Computed values

We ran r2SCAN+rVV10 on CuPI5 in P21 and found that its volume is 35.6 Å³ per atom.